Simulation summary

crystal, case, method, remark, switching barrier [meV per 5-atom cell]
an α-In2Se3-type monolayer of Al2S2Se (S-Al-Se-Al-S from the bottom), uniform polarization reversal at fixed lattice, r2SCAN+rVV10, not checked against measurements, 80.29
"1L Ga2SeTe2 (α-In2Se3 prototype, bottom→top Te-Ga-Se-Ga-Te)", homogeneous switching at fixed cell, PBEsol, "not checked against measurements; the gap closes away from the polar form, so it's sensitive to the k-mesh", 4.32